## PtNi2Zn [I-4m2]
r2SCAN results
crystal density: 12.61 g cm⁻³
average nearest-neighbour interatomic distance: 2.583 Å
a-axis length: 3.731 Å
unit cell dimension c: 7.146 Å
mean distance d$_{avg}$ of the 12 nearest atoms from the Zn site: 2.602 Å

## rhombohedral Y$_2$AsTe [R$\bar{3}$m, rhombohedral]
r2SCAN results
crystal density: 5.853 g cm⁻³
average nearest-neighbour interatomic distance: 2.938 Å
a-axis length: 4.199 Å
unit cell dimension c: 21.20 Å
mean distance d$_{avg}$ of the 6 nearest atoms from the As site: 2.870 Å

## monoclinic ordered HgS$_{0.75}$Te$_{0.25}$ [Cm, monoclinic]
r2SCAN results
crystal density: 7.569 g cm⁻³
average nearest-neighbour interatomic distance: 2.578 Å
a-axis length: 15.89 Å
lattice parameter b: 4.309 Å
unit cell dimension c: 7.395 Å
∠(a, c) of the conventional cell: 117.2 deg

## monoclinic GaMoOBr$_4$ [C2, monoclinic]
rVV10 results
crystal density: 4.582 g cm⁻³
average nearest-neighbour interatomic distance: 2.405 Å
a-axis length: 12.97 Å
lattice parameter b: 3.935 Å
unit cell dimension c: 7.471 Å
∠(a, c) of the conventional cell: 107.6 deg

## tetragonal ScCuTe$_2$ [I$\bar{4}$2d, tetragonal]
r2SCAN results
crystal density: 4.969 g cm⁻³
average nearest-neighbour interatomic distance: 2.658 Å
a-axis length: 6.238 Å
unit cell dimension c: 12.49 Å
mean distance d$_{avg}$ of the 4 nearest atoms from the Sc site: 2.802 Å

## trigonal AgPdV$_2$S$_4$ [P$\bar{3}$m1, trigonal]
r2SCAN results
crystal density: 5.590 g cm⁻³
average nearest-neighbour interatomic distance: 2.323 Å
a-axis length: 3.169 Å

## SbSCl [C2/m]
r²SCAN+D3(BJ) results
crystal density: 4.103 g cm⁻³
average nearest-neighbour interatomic distance: 2.587 Å
a-axis length: 11.82 Å
lattice parameter b: 3.875 Å
unit cell dimension c: 8.334 Å
∠(a, c) of the conventional cell: 126.6 deg

## tetragonal InCuGeO$_4$ [I$\bar{4}$, tetragonal]
PBEsol results
crystal density: 5.146 g cm⁻³
average nearest-neighbour interatomic distance: 1.859 Å
a-axis length: 5.131 Å
mean distance d$_{avg}$ of the 4 nearest atoms from the Cu site: 2.054 Å

## rhombohedral Zr$_2$Pt$_2$GePb [R3m, rhombohedral]
r2SCAN results
crystal density: 11.20 g cm⁻³
average nearest-neighbour interatomic distance: 2.671 Å
a-axis length: 4.461 Å
unit cell dimension c: 22.00 Å
mean distance d$_{avg}$ of the 4 nearest atoms from the Pb site: 2.785 Å

## Al6As5N [P31m]
r2SCAN results
crystal density: 3.783 g cm⁻³
average nearest-neighbour interatomic distance: 2.224 Å
a-axis length: 6.660 Å
unit cell dimension c: 6.291 Å
mean bond length at the N site for 4-fold coordination: 1.961 Å
mean bond length at the As site for 4-fold coordination: 2.453 Å

## tetragonal RhCo$_3$Si$_8$ [P422, tetragonal]
r2SCAN results
crystal density: 5.618 g cm⁻³
average nearest-neighbour interatomic distance: 2.365 Å
a-axis length: 5.480 Å
unit cell dimension c: 4.965 Å
mean bond length at the Co site for 10-fold coordination: 2.409 Å
mean bond length at the Rh site for 10-fold coordination: 2.487 Å

## monoclinic AuCuBaF$_6$ [C2, monoclinic]
r2SCAN results
crystal density: 5.957 g cm⁻³
average nearest-neighbour interatomic distance: 2.005 Å
unit cell dimension c: 7.469 Å
mean distance d$_{avg}$ of the 4 nearest atoms from the Cu site: 1.870 Å

## tetragonal AgIrTi$_4$ [P4/mmm, tetragonal]
r2SCAN results
crystal density: 8.350 g cm⁻³
average nearest-neighbour interatomic distance: 2.751 Å
a-axis length: 3.015 Å
unit cell dimension c: 10.76 Å
mean distance d$_{avg}$ of the 12 nearest atoms from the Ag site: 2.937 Å

## In4AlPN4 [Imm2]
r2SCAN results
crystal density: 5.875 g cm⁻³
average nearest-neighbour interatomic distance: 2.102 Å
a-axis length: 3.600 Å
lattice parameter b: 17.54 Å
unit cell dimension c: 5.134 Å
mean bond length at the P site for 4-fold coordination: 2.395 Å

## MgCdZn3Se5 [R3m]
r2SCAN results
crystal density: 4.910 g cm⁻³
average nearest-neighbour interatomic distance: 2.484 Å
a-axis length: 4.100 Å
unit cell dimension c: 50.72 Å
mean distance d$_{avg}$ of the 4 nearest atoms from the Se site: 2.521 Å

## hexagonal platinum(IV) sulfide (PtS$_2$) [P6$_3$mc, hexagonal]
r²SCAN+D3(BJ) results
crystal density: 7.494 g cm⁻³
average nearest-neighbour interatomic distance: 2.385 Å
a-axis length: 3.537 Å
unit cell dimension c: 10.60 Å
mean distance d$_{avg}$ of the 6 nearest atoms from the Pt site: 2.385 Å
experimental value: PtS2 (hexagonal, P-3m1): density 7.66 g/cm³ (powder)

## trigonal Bi$_2$CaBa$_2$ [P$\bar{3}$m1, trigonal]
PBEsol results
crystal density: 5.884 g cm⁻³
average nearest-neighbour interatomic distance: 3.432 Å
a-axis length: 5.711 Å
unit cell dimension c: 7.321 Å
mean bond length at the Ba site for 11-fold coordination: 3.869 Å
mean bond length at the Ca site for 11-fold coordination: 3.765 Å

## tetragonal SnNiAu$_2$ [P4/mmm, tetragonal]
PBEsol results
crystal density: 14.46 g cm⁻³
average nearest-neighbour interatomic distance: 2.821 Å
a-axis length: 3.989 Å
unit cell dimension c: 4.122 Å
mean distance d$_{avg}$ of the 12 nearest atoms from the Au site: 2.852 Å

## Pb4Cd2S3Se3 [C2/m]
HSE06 results
crystal density: 7.394 g cm⁻³
average nearest-neighbour interatomic distance: 2.846 Å
a-axis length: 18.25 Å
lattice parameter b: 4.165 Å
unit cell dimension c: 8.419 Å
∠(a, c) of the conventional cell: 103.3 deg

## cubic zinc peroxide, (001) biaxial strain, ε = -3%
r2SCAN results
crystal density: 5.770 g cm⁻³
average nearest-neighbour interatomic distance: 1.662 Å
shortest Zn nearest-neighbour distance: 2.037 Å
longest Zn–neighbour distance in the first coordination sphere: 2.146 Å
lattice strain perpendicular to the (001) planes: 2.988 %
experimental value: unstrained ZnO2 (Pa-3): density 5.5 g/cm³

## tetragonal SrBrCl [P4/nmm, tetragonal], (1,1) superlattice
r2SCAN results
crystal density: 3.606 g cm⁻³
average nearest-neighbour interatomic distance: 3.101 Å
a-axis length: 5.098 Å
unit cell dimension c: 7.193 Å
mean bond length at the Cl site for 4-fold coordination: 3.063 Å
mean bond length at the Br site for 4-fold coordination: 3.178 Å

## rhombohedral ordered ScSi$_{1.5}$Ge$_{0.5}$ [R$\bar{3}$m, rhombohedral]
r2SCAN results
crystal density: 4.132 g cm⁻³
average nearest-neighbour interatomic distance: 2.667 Å
a-axis length: 4.934 Å
unit cell dimension c: 14.12 Å
mean distance d$_{avg}$ of the 6 nearest atoms from the Si site: 2.561 Å

## CsRbTe [P42/mmc]
r2SCAN results
crystal density: 3.396 g cm⁻³
average nearest-neighbour interatomic distance: 3.802 Å
a-axis length: 6.214 Å
unit cell dimension c: 8.761 Å
smallest separation between any rubidium atom and another atom: 3.802 Å

## tetragonal CdAuCuGeTe$_4$ [I$\bar{4}$, tetragonal]
r2SCAN results
crystal density: 6.600 g cm⁻³
average nearest-neighbour interatomic distance: 2.630 Å
a-axis length: 6.284 Å
unit cell dimension c: 12.18 Å
mean distance d$_{avg}$ of the 4 nearest atoms from the Ge site: 2.646 Å